Computed values

Formula & Symmetry & System & Theory & Remark & Result \\
\hline
Ce3 O8 Zr1 & #12 & +1.5% biaxial strain in the (100) plane, other dimensions held & GGA-PBEsol & doubtful & directional harmonic mean hole mass ⟨1/m$_{h}$*⟩⁻¹ 1.784 m0 \\
Al5 As6 Ga2 In1 Sb2 & #6 & +1% uniaxial strain along [010] & GGA-PBEsol & - & directional harmonic mean hole mass ⟨1/m$_{h}$*⟩⁻¹ 0.297 m0; strain energy per atom 0.673 meV per atom; σ$_{uniaxial}$ (tensile > 0) 0.906 GPa \\